Q: What does HSE06 give for Li2CaTiO4 (I-42m)?
A: The calculated band gap is 6.25 eV.

Task: estimate the phonons alone in r²SCAN, at 300 K result for cubic BaMgZn12 (Fm-3c) (spin-orbit: if heavy).
Answer: phonon-limited resistivity at 300 K in r2SCAN, with any correction for spin-orbit coupling 24.09 μΩ cm and mean free path of electrons at 300 K in r2SCAN, with any correction for spin-orbit coupling 13.2 nm

Q: What does r2SCAN give for orthorhombic Al3ReO8 (Cmmm)?
A: The net magnetic moment is 0.00 μB/atom.

Q: What does r2SCAN give for rhombohedral Hf3Be4C5 (R-3m)?
A: The density is 8.99 g/cm³, the energy above competing phases is 39 meV/atom, the cohesive energy is 6.68 eV/atom and the states at Fermi level is 0.07 per eV per atom.

Q: What does r2SCAN give for tetragonal NaLaThRuAsO2Te (P4/nmm)?
A: The formation energy is -2.25 eV/atom.

Task: estimate the r²SCANh result for HgTi2O5 (P-1).
Answer: static dielectric constant 10.9

Task: estimate the r2SCAN result for orthorhombic TlAgZn2As2Se4S2(301) (I222).
Answer: surface energy 0.38 J/m2

Task: estimate the r²SCAN+rVV10 result for Cu2CdO4 (P2/c).
Answer: formation energy -0.80 eV/atom

Q: What does PBEsol give for tetragonal Sr2Re2O9(111) (P4/nmm)?
A: The surface energy is 0.39 J/m2.

Q: What does r2SCAN give for rhombohedral SrNiAl4Si2 (R-3m) (spin-orbit: if heavy)?
A: The resistivity at 300 K of a square wire 8 nm wide in r2SCAN, with any correction for spin-orbit coupling is 37.2 μΩ cm.

Task: estimate the Boltzmann equation in r²SCAN result for GeSi8C9 (I-4m2) (temperature: 300).
Answer: mean lattice thermal conductivity in r2SCAN at 300 K 196.58 W/(m K), lattice thermal conductivity in its worst direction at 300 K by the Boltzmann equation in r2SCAN 186.00 W/(m K), ratio of the best direction's lattice thermal conductivity to the worst's at 300 K by the Boltzmann equation in r2SCAN 1.17 and mean width of the phonons, as a share of their frequency, at 300 K by the Boltzmann equation in r2SCAN 0.15 %

Task: estimate the r²SCAN+rVV10 result for tetragonal Ca2YTe3 (P4/nmm).
Answer: net magnetic moment 0.00 μB/atom